Calculated properties

SiH(NMe2)3 adsorbed on fluorinated anatase TiO2(101), with 5.2 terminal F and 5.2 bridging F per nm², coverage 0.86 per nm², intact by rev-vdW-DF2//r2SCAN+rVV10 (remark: not checked against measurements; the gap nearly closes, so it's sensitive to the cell and method; at best metastable, as a reacted form is lower in r2SCAN+rVV10) -> ΔE_ads (negative means binding) -1.01 eV
Ir(Me-amd)(CO)2 adsorbed on Ir(111) precovered with 6.2 CH3 per nm², 1.61 nm² cell, Me-amd: N,N'-dimethylacetamidinate by RPBE//rev-vdW-DF2 (remark: the same calculation in rev-vdW-DF2 missed its lab check on clean surfaces) -> binding energy to the surface (negative if bound) 1.17 eV, adsorption energy relative to that on the clean surface (positive = destabilized) 2.63 eV